Computed values

Within r2SCAN meta-GGA, YScO3 (yttrium orthoscandate) (R3c, no. 161) is found to have a magnetic moment of 0.00 μ_B/atom.
chromium nickel boride (CrNiB) (Pnma, no. 62) (spin polarisation off) was studied in r2SCAN meta-GGA, where its formation energy per atom equals -0.20 eV per atom.